Calculated properties

Formula; Space group; Theory; Remark; B/G; Longitudinal sound velocity v_L [km s⁻¹]; Transverse wave speed c_T [km s⁻¹]; Mean sound velocity v_m [km s⁻¹]; Debye characteristic temperature [K]; κ_L,min [W/m·K]
Hg₃Te₂Se; Imm2, #44; r2SCAN+rVV10; metallic, and in good metals electrons carry most of the heat; 3.55; 2.83; 1.28; 1.44; 134; 0.29